Calculated properties

r2SCAN (Freysoldt) run on threefold vacancy in HfO2 at Δμ(O) = −1.5 eV finished: defect relaxation energy for the first captured electron = 1.11 eV, effective correlation energy U = 0.561 eV, Eb = 0.000 eV